crystal	space group	case	theory	remark	result
ordered In0.5Ga0.5Se	#44	sheet, 1-layer slab	SevenNet-l3i5+D3(BJ) (machine-learned potential)	-	E_f -0.45 eV atom⁻¹
RuPt7Al8	Pm-3m	-	LAK	doubtful	N(E) within ~0.4 eV of EF 0.374 states/eV per atom; mixing enthalpy with respect to Pm-3m RuAl and Pm-3m PtAl -22.96 meV per atom
scandium telluride (ScTe3)	-	neutral Sc-site vacancy in a sheet, 32-atom supercell	DFT-PBEsol	doubtful	N(E) within ~0.4 eV of EF 0.426 states/eV per atom
tantalum molybdenum silicide (Ta3Mo3Si8)	#38	-	rMS-RPBEl	doubtful: it includes the strain energy of another functional's geometry	E_f -0.37 eV atom⁻¹
barium titanium oxide (Ba4Ti3O10)	#42	H substituting for O (site 2 of 4), substituted fraction x = 1/20	DFT (r2SCAN)	-	a-axis lattice constant 5.663 Å; unit cell dimension b 29.55 Å; unit-cell edge length c 5.663 Å; mean nearest-neighbor distance dNN of the dopant site 2.283 Å; change in cell volume per atom -0.386 %
Zn4Se5O3	#215	-	MACE-MPA-0 (machine-learned potential)	doubtful: the cell and its end members may not have kept one structure	mixing enthalpy with respect to Fm-3m ZnO2 and Fm-3m ZnSe2 129.6 meV per atom
BiSb3Te6	Imm2	-	hybrid DFT (HSE06)	doubtful: it includes the strain energy of another functional's geometry	E_f 0.04 eV atom⁻¹
Sc4Al2As5Se	#1	-	DFT-PBEsol	-	bulk modulus B0 81 GPa
Mg-Y-Cu compound Mg2Y2Cu	#72	(100) slab, 6.4 Å thin film	DFT (r2SCAN)	-	surface formation energy 1.17 J/m^2
YRhH6	R-3m	-	GW (G0W0 from r2SCAN)	-	computed width of the largest electronic gap close to EF 2.568 eV; computed highest occupied to lowest unoccupied eigenvalue gap 2.568 eV
Mg2RhAu	Fm-3m	-	hybrid DFT (HSE06)	-	N(E) within ~0.4 eV of EF 0.325 states/eV per atom
Mg-Sc-Pd compound Mg2Sc3Pd4	-	(0001) film, around 9 Å in thickness, indices relative to the ordered structure's axes, outermost Sc exchanged for Y	DFT (r2SCAN)	-	N(E) within ~0.2 eV of EF 0.658 states/eV per atom